| Crystal | Symmetry | Case | Theory | Remark | Result |
|---|---|---|---|---|---|
| ZnNiGd | P31m, No. 157 | Al incorporated on the Ni sublattice (9-fold site), substituted fraction x = 1/9 | r2SCAN | - | density of states within about 0.4 eV of the Fermi energy 0.649 states/eV per atom; spin polarization near the Fermi level 7.52 %; net spin magnetisation per cell 66.51 μ_B; maximum local spin moment 6.899 μ_B |
| Be$_{2}$H$_{3}$BO$_{5}$ | P1, No. 1 | neutral vacant Be site (site 1 of 2), vs. pure elements, 33 atoms/cell | r2SCAN+D3(BJ) | - | formation energy E$_{f}$ 10.32 eV |
| Sn$_{4}$Au$_{3}$AgLa$_{2}$ | P$\bar{4}$m2, No. 115 | neutral vacant La site, vs. pure elements, 30 atoms/cell | r2SCAN+SOC | doubtful: it includes the strain energy of another functional's geometry | formation energy E$_{f}$ 3.79 eV |
| ordered In$_{0.5}$Al$_{0.5}$Sb$_{0.5}$As$_{0.5}$(11$\bar{2}$0) surface | P3m1, No. 156 | thickness t = 4.3 Å | PBEsol | - | γ$_{surf}$ 0.47 J/m2 |
| ordered Hf$_{0.6}$Zr$_{0.4}$Se$_{2}$ | C2/m, No. 12 | - | r2SCAN+D3(BJ) | doubtful | electron band mass 0.53 m0 |
| Al$_{2}$Ga$_{2}$AgCu$_{3}$Te$_{8}$ | C2, No. 5 | - | evGW0@r2SCAN | - | computed band gap 0.92 eV |
| WTe2 | P-6m2 | sheet, 1 layer | HSE06+BSE | - | E$_{B}$ of the lowest-lying direct exciton 0.388 eV; E$_{opt}$ (first bright exciton) 1.086 eV |
| ordered Ba$_{0.5}$Sr$_{1.5}$Cu$_{2}$O$_{3}$ | P1, No. 1 | - | r2SCANh | doubtful: it includes the strain energy of another functional's geometry | ΔE$_{mix}$ vs. C2/m Ba$_{2}$Cu$_{2}$O$_{3}$ and C2/m Sr$_{2}$Cu$_{2}$O$_{3}$ 5.220 meV/atom |
| Co$_{4}$Rh(001) surface | I4/mmm, No. 139 | thickness t = 8.7 Å | r2SCAN | - | computed band gap 0.00 eV |
| KCaBrI2 | P21/m | - | HSE06 | - | computed E$_{g}$ (direct) 5.149 eV |
| YHSe2 | - | neutral Se vacancy (4-fold site) in a sheet, 32-atom cell | r2SCAN+D3(BJ)-ATM | doubtful | conduction band minimum below the vacuum level 4.07 eV |
| La3CrAl3Ge2 | P-62m | (10-10) surface, 18.6 Å film | HSE06 | doubtful: it includes the strain energy of another functional's geometry | γ$_{surf}$ 1.06 J/m2 |
| ordered Ba$_{2}$SeI$_{0.5}$Br$_{0.5}$ | P2/m, No. 10 | - | HSE06 | - | density of states within about 0.4 eV of the Fermi energy 0.421 states/eV per atom |
| MnLaSbO$_{6}$(11$\bar{2}$0) surface | P312, No. 149 | thickness t = 7.7 Å | PBEsol | - | maximum local spin moment 2.488 μ_B |
| WV$_{2}$Ge$_{6}$ | C222, No. 21 | - | PBEsol | - | formation energy -0.18 eV/atom |
| 9R-BaRuO3 | R-3m | Rb substituting for Ba (site 1 of 2), 16.7% Rb | HSE06 | - | density of states within about 0.4 eV of the Fermi energy 0.367 states/eV per atom |
| GeSi$_{3}$C(11$\bar{2}$0) surface | R$\bar{3}$m, No. 166 | thickness t = 5.4 Å | r2SCAN+SOC | doubtful: it includes the strain energy of another functional's geometry | γ$_{surf}$ 1.10 J/m2 |
| ThCs$_{2}$I$_{6}$(10$\bar{1}$0) surface | P$\bar{3}$m1, No. 164 | thickness t = 21.7 Å | PET-MAD-S 1.6+D3(BJ) (machine-learned potential) | - | γ$_{surf}$ 0.15 J/m2 |
| Ba4AsSe2 | Cmcm | (110) surface, 8.7 Å film | HSE06 | doubtful: it includes the strain energy of another functional's geometry | γ$_{surf}$ 0.41 J/m2 |
| NiRuCaSi$_{2}$ | I$\bar{4}$m2, No. 119 | Zr incorporated on the Ca sublattice, substituted fraction x = 1/5 | r2SCAN+SOC | doubtful: it includes the strain energy of another functional's geometry | substitution energy E$_{sub}$ -0.15 eV |
| Nb2Rh | I4/mcm | - | vdW-DF-C09 | - | density of states within about 0.2 eV of the Fermi energy 0.837 states/eV per atom |
| Cs2WBr6 | Fm-3m | (110) surface, 11.2 Å film | AM05 | - | γ$_{surf}$ 0.11 J/m2 |
| Cr$_{7}$Se$_{8}$ | C2/m, No. 12 | neutral vacant Se site (site 2 of 3), periodic cell with 30 atoms | r2SCAN | - | density of states within about 0.4 eV of the Fermi energy 0.454 states/eV per atom; spin polarization near the Fermi level 7.02 %; net spin magnetisation per cell 8.258 μ_B; maximum local spin moment 3.875 μ_B |
| Ni$_{4}$CaSb$_{2}$ | I4/mcm, No. 140 | - | SevenNet-l3i5 (machine-learned potential) | - | min. optical phonon freq. at Γ (imag. as negative) 77.08 cm⁻¹ |